Q: What does HSE06 give for a Nb-on-Ti substitution (12-fold site) in Ga2Ti6C (space group P4/mmm) (sublattice concentration 1/24) (remark: doubtful: it includes the strain energy of another functional's geometry)?
A: The ΔE_sub is -0.01 eV.

Task: estimate the PBEsol result for a Cr-on-Zr substitution in ZrS (space group P4/nmm) (sublattice concentration 1/16).
Answer: density of states within about 0.4 eV of the Fermi energy 0.589 states/eV per atom, DOS spin polarization near EF -0.19 %, M_tot per cell 3.418 Bohr magnetons and max. atomic spin moment ms 3.109 Bohr magnetons